Computed values

Co(0001) surface carrying 9.5 adsorbed chlorine atoms per nm², with no termination before adsorption, removal of one surface atom as CoCl3(g), A = 0.63 nm² per surface cell; RPBE//r²SCAN+rVV10 (remark: not checked against measurements; an upper bound; its electronic state is in doubt); ΔE_removal at the most favorable site found, with any ligands drawn from the surface 1.64 eV
ZrN (100) surface, bare before adsorption, with 7.2 × 10¹⁴ O atoms/cm² adsorbed, removal of one surface atom as Zr(g), A = 0.84 nm² per surface cell; r²SCAN+rVV10 (remark: not checked against measurements; a rebuilt layer, which a real surface needn't reach; an upper bound; the slab may be too thin); ΔE_removal at the most favorable site found, with any ligands drawn from the surface 10.66 eV